Calculated properties

According to B2GP-PLYP-D3(BJ)//ωB97X-D3(BJ), the gas-phase reaction e + PH2(NiPr2) → PH2 + NiPr2⁺ + 2e with rearrangement of the cation (remark: not checked against measurements) has a reaction threshold energy from thermochemistry at 0 K of 7.28 eV.
According to ωB97M-V//ωB97X-D3(BJ), the gas-phase dissociative electron attachment e⁻ + WOF4(NHMe2) → WF4(NHMe2)⁻ (as loosely held pieces) + O (remark: not checked against measurements) has a reaction threshold energy from thermochemistry at 0 K of 5.76 eV.